## NH3(ads) layer on Mo2N(001) (β phase, Mo/N-term.), periodic surface cell of 1.08 square nanometres
optB88-vdW//rev-vdW-DF2 results
remark: not checked against measurements; at best metastable in rev-vdW-DF2
mean adsorption energy per adsorbate (negative if bound) (9.3 per nm²): -0.78 eV